Br1 P5 Sr8 (space group I4̄, No. 82)
functional: r²SCAN + spin-orbit coupling
spin-orbit splitting energy Δ0 of the valence band: 0.064 eV
VB spin splitting: 0.00 meV
conduction-band spin splitting Δc: 0.00 meV

LiRa2IO6 (space group Fm-3m)
functional: r²SCAN + spin-orbit coupling
spin-orbit splitting energy Δ0 of the valence band: 0.018 eV
VB spin splitting: 0.00 meV
valence-band spin-splitting strength αv: 0.00 eV Å
conduction-band spin splitting Δc: 0.00 meV
linear spin-splitting coefficient of the conduction band: 0.00 eV Å

c-Hf₃N₄
functional: r²SCAN + spin-orbit coupling
spin-orbit splitting energy Δ0 of the valence band: 0.24 eV
VB spin splitting: 0.00 meV
conduction-band spin splitting Δc: 6 meV

tetragonal Ag₂HgI₄
functional: r²SCAN + spin-orbit coupling
spin-orbit splitting energy Δ0 of the valence band: 0.72 eV
VB spin splitting: 0.00 meV
valence-band spin-splitting strength αv: 0.07 eV Å
conduction-band spin splitting Δc: 0.00 meV
linear spin-splitting coefficient of the conduction band: 0.14 eV Å

YF3 (space group Pm-3m)
functional: r²SCAN + spin-orbit coupling
spin-orbit splitting energy Δ0 of the valence band: 0.031 eV
VB spin splitting: 0.00 meV
valence-band spin-splitting strength αv: 0.00 eV Å
conduction-band spin splitting Δc: 0.00 meV
linear spin-splitting coefficient of the conduction band: 0.00 eV Å

S5 Se1 Sr6 (space group C2/m, No. 12)
functional: r²SCAN + spin-orbit coupling
spin-orbit splitting energy Δ0 of the valence band: 0.17 eV
VB spin splitting: 0.00 meV
valence-band spin-splitting strength αv: 0.00 eV Å
conduction-band spin splitting Δc: 0.00 meV
linear spin-splitting coefficient of the conduction band: 0.00 eV Å

cubic Rb₂KGaF₆
functional: r²SCAN + spin-orbit coupling
spin-orbit splitting energy Δ0 of the valence band: 0.032 eV
VB spin splitting: 0.00 meV
valence-band spin-splitting strength αv: 0.00 eV Å
conduction-band spin splitting Δc: 0.00 meV
linear spin-splitting coefficient of the conduction band: 0.00 eV Å

ordered In₀.₈₇₅Al₀.₁₂₅P (space group F4̄3m, No. 216)
functional: r²SCAN + spin-orbit coupling
spin-orbit splitting energy Δ0 of the valence band: 0.095 eV
VB spin splitting: 0.00 meV
conduction-band spin splitting Δc: 0.00 meV